crystal & symmetry & case & method & remark & effective activation energy at 300 °C of diffusion by the Si vacancy, formation plus migration (along c) [eV] \\
\hline
MoSi2 & I4/mmm & 0.2 at.% excess Si & r²SCAN + dilute-defect thermodynamics & this method missed its lab check on diffusion in compounds; may not be converged with the cell's size & 4.87 \\